Computed values

Compound	Case	Theory	Remark	Transition level above valence band of amorphous Si3N4 (+2/0) [eV]	Transition level above valence band of amorphous Si3N4 (+1/0) [eV]
an N dangling bond (backed by two Si) near the interface of SiO2 on Si3N4	3.7 Å into the amorphous Si3N4 from interface 2	r²SCAN	one site in one model; one charge is only metastable; the glass itself may hold the carrier; the defect moves or rebonds away from this site; the same calculation in HSE06 missed its lab check	-0.05	-0.18